Simulation summary

Compound & Case & Functional & Remark & Absolute height of the 1st of 3 peaks in the oxygen K-edge absorption spectrum [Mb] & X-ray absorption cross-section σ at the 2nd of 3 O K-edge peaks [Mb] & O K-edge XANES peak cross-section (peak 3 of 3) [Mb] \\
\hline
amorphous InGaZnO4 (cooled at 270 K/ps) & O atom (neighbours In at 2.03 Å (which has 5 O), In at 2.04 Å (5 O), In at 2.36 Å (6 O); 3.99 Å from the defect) at an O vacancy (charge 0; the missing O was bonded to 1 In, 1 Ga and 2 Zn; nearest metals In at 1.6 Å, Zn at 1.8 Å, Ga at 2.3 Å, Zn at 2.8 Å and Ga at 3.4 Å), 1 eV broadening, energy scale calibrated to ZnO's measured peak & LAK with a full core hole on r2SCAN geometries & not checked against measurements; a learned potential made the glass & 0.89 & 0.85 & 0.47 \\